DFT results

At the HSE level, a (110)-oriented GaNi$_{2}$Sc$_{3}$ surface in P4/mmm, #123 (9.0 Å film) shows a N(E) within ~0.2 eV of E$_{F}$ of 0.531 states/eV per atom. According to DFT-LDA, a neutral Zr monovacancy (next to 3 S and 3 Se) in Sn$_{3}$Zr$_{2}$S$_{5}$Se$_{5}$ in P3m1, #156 (45-atom cell, from the pure elements) (remark: doubtful: it includes the strain energy of another functional's geometry) has a defect formation energy of 6.77 eV. At the HSE03 level, MnFe3Co2SnSi in P-4m2 shows a net magnetization of 1.59 μ_B/atom. According to r²SCAN, a (110)-oriented Ni$_{2}$Zr$_{2}$GeSb surface in I$\bar{4}$2d, #122 (8.4 Å film) has an E$_{surf}$ of 1.64 J m⁻².